First-principles data

Mn on Ga's site in zinc-blende GaAs (F-43m) (charge -1, spin 5/2, about Td symmetry) was studied in HSE06, where its net spin on all the As atoms equals 0.12 electrons, its net spin on all the Ga atoms equals 0.17 electrons and its net spin on all the Mn atoms equals 4.71 electrons.